Calculated properties

Calculations on CaAgAsS4 [I-4] (I-4 order with 78% unlike pairs) with PBEsol yield a formation enthalpy of -0.59 eV/atom. Calculations on Sr6AgIn [I4/mmm] with PBEsol yield a formation enthalpy of -0.16 eV/atom. With PBEsol, we obtain for ScLuO3 [R-3c] a formation enthalpy of -3.39 eV/atom. Calculations on Sc3Sn [Pm-3m] with PBEsol yield a formation enthalpy of -0.47 eV/atom. With LDA, we obtain for V2Os [P-3m1] (remark: doubtful: it includes the strain energy of another functional's geometry) a formation enthalpy of -0.28 eV/atom. With SevenNet-l3i5 (machine-learned potential), we obtain for Ru3Pt2PdNi6 [Pmm2] a formation enthalpy of 0.09 eV/atom. With PBEsol, we obtain for LuAuPd4 [F-43m] a formation enthalpy of -0.55 eV/atom. With r2SCAN, we obtain for WMo2Co [R-3m] a formation enthalpy of 0.42 eV/atom. With PET-MAD-S 1.6 (machine-learned potential), we obtain for Ga6AlAs6Sb [R3m] a formation enthalpy of -0.42 eV/atom. With PBEsol, we obtain for Au7Cu2In2 [Immm] a formation enthalpy of -0.10 eV/atom. Calculations on V2W2Mo3 [C2/m] with AM05 (remark: doubtful: it includes the strain energy of another functional's geometry) yield a formation enthalpy of -0.10 eV/atom. Calculations on Nb2CSe2 [R-3m] (started as R-3m) with MACE-MPA-0 (machine-learned potential) (remark: doubtful: it includes the strain energy of another functional's geometry) yield a formation enthalpy of -0.77 eV/atom. With r2SCAN, we obtain for Au3Hg4 [I4/mmm] a formation enthalpy of 0.10 eV/atom. Calculations on Sc6HfZr [Pmm2] with AM05 (remark: doubtful: it includes the strain energy of another functional's geometry) yield a formation enthalpy of 0.03 eV/atom. With mBEEF, we obtain for HfZr3Pb2As2 [P-3m1] (ordered P-3m1 structure with 17% unlike-atom pairs) (remark: doubtful: it includes the strain energy of another functional's geometry) a formation enthalpy of -0.73 eV/atom. With r2SCAN, we obtain for Ti3SnN [Cmcm] a formation enthalpy of -1.09 eV/atom. Calculations on PrScOS2 [P4/nmm] with r2SCAN (remark: doubtful: the cell isn't fully relaxed) yield a formation enthalpy of -2.79 eV/atom. With r2SCAN, we obtain for Y2TiAu6 [P6/mmm] (remark: doubtful: it includes the strain energy of another functional's geometry) a formation enthalpy of -0.57 eV/atom. Calculations on Au2GaSn2 [Cmc2_1] with MACE-MPA-0 (machine-learned potential) yield a formation enthalpy of -0.14 eV/atom. With PET-OMat-S (machine-learned potential), we obtain for Co2Pt3Ni2 [I4mm] a formation enthalpy of -0.05 eV/atom. Calculations on Pt5FeZn4 [P4/mmm] with r2SCAN yield a formation enthalpy of -0.56 eV/atom. With SevenNet-l3i5 (machine-learned potential), we obtain for SrLaO4 [C2/m] (ordered C2/m structure with 54% unlike-atom pairs) a formation enthalpy of -2.36 eV/atom. With HSE06, we obtain for Sn5S2Se4Te4 [P3m1] (remark: doubtful: it includes the strain energy of another functional's geometry) a formation enthalpy of -0.20 eV/atom. Calculations on Ta6GaSi [P-6m2] with r2SCAN yield a formation enthalpy of -0.06 eV/atom. With RPA@r2SCAN, we obtain for yttrium dodecaboride [Fm-3m] a formation enthalpy of -0.26 eV/atom. With MACE-MPA-0 (machine-learned potential), we obtain for RuGe2 [P4/mmm] a formation enthalpy of -0.18 eV/atom. Calculations on SnSi5C6 [P-4m2] with PBEsol yield a formation enthalpy of -0.04 eV/atom. With HSE06, we obtain for lithium aluminate [Cm] a formation enthalpy of -2.75 eV/atom. As measured, LiAlO2 (phase not stated) has a formation enthalpy of -1190 kJ/mol (298 K). Calculations on Mn3Co4Sn2 [P-3m1] with PET-OMat-S (machine-learned potential) yield a formation enthalpy of -0.05 eV/atom. Calculations on MoCoGaC [P-3m1] with PBEsol yield a formation enthalpy of -0.14 eV/atom. With SOGGA11, we obtain for ScFeC2 [Amm2] a formation enthalpy of -0.47 eV/atom. With RPA@r2SCAN, we obtain for Ca2ZnWO6 [R3] (remark: doubtful: it includes the strain energy of another functional's geometry) a formation enthalpy of -2.65 eV/atom.